Q: What does DFT (r2SCAN) give for rhombohedral Zn3B7O13Cl boracite?
A: The n (E ⊥ c) is 1.772 and the refractive index for light polarized along the c axis is 1.732.

Q: What does DFT (r2SCAN) give for Mg2TeSe (No. 160)?
A: The n (E ⊥ c) is 2.163 and the refractive index for light polarized along the c axis is 2.158.